Task: estimate the LAK result for Al1 Bi1 O6 Sc2 (#146) (ordered, space group R3, 25% unlike pairs) (remark: doubtful: it includes the strain energy of another functional's geometry).
Answer: energy relative to the R3 order with 100% unlike pairs -31.39 meV/atom

Task: estimate the PW91 result for Ga1 In1 O6 Sc2 (#146) (ordered, space group R3, 62% unlike pairs) (remark: doubtful: it includes the strain energy of another functional's geometry).
Answer: energy relative to the R3 order with 100% unlike pairs -0.981 meV/atom

Task: estimate the LAK result for Y2LuScO6 (R3) (R3 order with 23% unlike pairs) (remark: doubtful: it includes the strain energy of another functional's geometry).
Answer: energy relative to the R3 order with 100% unlike pairs 15.77 meV/atom

Q: What does MACE-MPA-0 (machine-learned potential) give for Li2 Nb1 O6 Ta1 (#146) (ordered, space group R3, 54% unlike pairs)?
A: The energy relative to the R3 order with 100% unlike pairs is 67.64 meV/atom.